Simulation summary

| Crystal | Space group | System | Functional | Remark | Result |
|---|---|---|---|---|---|
| V_O defect in amorphous In-Ga-Zn oxide, In/Ga/Zn = 1/1/4 | - | 24 sampled sites that can trap electrons, Fermi level at the conduction band minimum | HISS | a learned potential made the glass; not checked against measurements | percentage of sites whose stable charge state is 0 75 %; percentage of sites whose stable charge state is +2 25 % |
| m-ZrO₂ | - | As-on-Zr substitution (AsZr), in its lowest form at each charge | DD-r2SCAN | not checked against measurements | relaxation volume ΔV_rel of the +1 charge state, Fermi energy at the valence band edge -4.1 Å³; Ω_rel for q = +1 with EF at the conduction-band minimum -3.8 Å³; rate of change of the formation energy with equibiaxial tensile strain in (001), charge +1, Fermi level at the top of the valence band 271 meV/%; dE^f/dε under [100] uniaxial tension, charge state +1, EF = EV 65 meV/% |
| MgAl₂O₄ spinel | - | Li-on-Mg substitution (LiMg), with the pure elements as reservoirs | hybrid DFT (HSE06) | a lower state may be missing; not checked against measurements | formation energy ΔEf with the Fermi level at the center of the bandgap 1.76 eV; q minimizing the formation energy E_f(q) at EF = Eg/2 above the VBM -1 e; defect formation energy at the valence band maximum (q = +1) 4.37 eV; defect formation energy at the valence band maximum (q = 0) 4.40 eV; defect formation energy at the valence band maximum (q = -1) 5.35 eV |
| Si2N2O | Cmc21 | C on N's site, in its lowest form at each charge | DD-r2SCAN | the supercell may bias an open shell's anisotropy; not checked against measurements | formation energy sensitivity to equibiaxial tensile strain in the (001) plane for the defect with charge 0, ∂E_form/∂ε -54 meV/%; dE_f/dε (uniaxial stress ∥ [100], tensile ε > 0, q = 0) -7 meV/% |
| α-cristobalite SiO₂(101) with 4.9 Q3 silanols (single Si-OH) per nm² | - | reaction O-SiMe2(NMe2)* + N2H4 → O-SiMe2(NHNH2)* + HNMe2 (co-reactant's ligand exchange; following O-H* + SiMe2(NMe2)2 → O-SiMe2(NMe2)* + HNMe2; the grafted Si is bonded to one O of the surface), 1.63 nm² cell | transition-state theory on RPBE//r2SCAN+rVV10 | r2SCAN+rVV10 missed its lab check on barriers; a higher saddle may lie on the way | log10 of the rate constant in s⁻¹ from the adsorbed state at 100 °C -7.6; log10 of the rate constant in s⁻¹ from the adsorbed state at 200 °C -3.4; log10 of the rate constant in s⁻¹ from the adsorbed state at 300 °C -0.7; log10 of the rate constant in s⁻¹ from the adsorbed state at 400 °C 1.2 |
| otherwise H-covered Ge(001)-2×1 | - | reaction SiH3* + H* → SiH2* + H2(g) (elimination from an adsorbed fragment; the group's H leaves with the other site's H) at neighbouring atoms of two dimers in one row (Ge-SiH3 and Ge-H), 2.56 nm² cell | rev-vdW-DF2//r2SCAN+rVV10 | not checked against measurements | reaction energy to separated products at the most favorable site found 0.86 eV |
| cesium copper selenide Cs₂Cu₅Se₄ | Cmcm, No. 63 | r2SCAN structure, axes a < c < b | LAK + Boltzmann transport with a constant mean free path | the same calculation in r2SCAN missed its lab check; a component's sign depends on the scattering that is assumed; so anisotropic that a polycrystal's value can lie far from the mean; numerically unsure, as it hardly conducts in one direction | ordinary Hall effect (OHE) coefficient in a weak a-axis magnetic field at 295 K (negative for electrons) 161 ×10⁻¹⁰ m³/C; ordinary Hall coefficient R0 at 295 K in a weak field parallel to b (negative for electron-like carriers) 13.4 ×10⁻¹⁰ m³/C; low-field ordinary Hall coefficient RH at 295 K for B ∥ c 10.7 ×10⁻¹⁰ m³/C; ordinary ⟨RH⟩ (295 K, B → 0, orientation average) 61.5 ×10⁻¹⁰ m³/C |
| TiN(111) with a complete O monolayer at the would-be N positions and 1/3 ML of H bound to O | - | C atom (in C5H9N2, which has no bond to the surface; bonded to 3 H and N; one of 2 alike) of reacted 1,3-dimethylimidazol-2-ylidene (turned into C5H9N2 (with H from the slab, with no bond to the surface)), coverage 1.08 per nm² | r2SCAN ΔSCF on r2SCAN+rVV10 geometries | not checked against measurements; an idealized termination; other products may be lower; the hole is probably overscreened in this small cell; a charge-transfer final state, so the main line may lie higher | core-level C 1s binding-energy shift (relative to C bonded to 3 H and N in gaseous IMe, after adding the adsorbate-free surface's work function) -0.51 eV; final-state (screening) part of the C 1s shift (relative to C bonded to 3 H and N in gaseous IMe, after adding the adsorbate-free surface's work function) -2.12 eV |
| bare Mo(110) versus methylated amorphous SiO2 (a model of SiOCH), with 2.8 Si-CH3 and 1.4 OH per nm² | - | initial uptake of MoCl5 after the inhibitor acetylacetone (enol) (100 Pa; a layer with a one-molecule gap in each cell wherever it stays), precursor at 10 Pa | transition-state theory on rev-vdW-DF2//r2SCAN+rVV10 (no better than guessing on published processes) | this method missed its lab check on sticking probabilities; first steps on ideal surfaces, not a film's selectivity; one patch of a glass that a learned potential made; the limits are for a further step that takes 1 s or no time; the slab may have a lower form; this approach missed its lab check on selectivity; uptake on Mo(110) may be too high | lower bound on log10(r_uptake on Mo(110) / r_uptake on SiOCH) at 550 °C 1.3; upper limit of log10(R_Mo(110)/R_SiOCH) for uptake at 550 °C 4.4 |
| In-Ga-Zn oxide (amorphous, 3:2:1 metal atomic ratio) | - | O atom (bonded to 2 In and 1 Ga; 2.94 Å from the defect) at an O vacancy (charge +2; the missing O was bonded to 2 In, 1 Ga and 1 Zn; nearest metals Zn at 2.5 Å, In at 2.8 Å, Ga at 2.8 Å, In at 3.3 Å and In at 3.5 Å) | LAK on r2SCAN geometries | such values missed their lab check; a learned potential made the glass; includes a lasting rearrangement of the glass | ¹⁷O C_Q 5.60 MHz |
| α-Al₂O₃ | R3̄c, No. 167 | Zn interstitial defect (Znᵢ) | r2SCAN with HSE06 band edges | a lower state may be missing; the host's gap may be too narrow | (2+/0) CTL above the VBM 6.68 eV; (2+/0) CTL below the CBM 1.43 eV; (0/2-) CTL above the VBM 7.68 eV; (0/2-) CTL below the CBM 0.43 eV |
| decomposition of surface-bound SiHF₂ to surface-bound SiF₂ and hydrogen adatom on Rh(211) | - | - | rev-vdW-DF2 | the saddle is mainly another motion than the bond's breaking | Si–H distance in the transition state, breaking bond 1.51 Å; imaginary frequency of the transition state (magnitude, rigid slab) 28 1/cm; q_ads(TS), net Bader charge 0.23 e; ZPE correction to Ea,fwd -0.01 eV |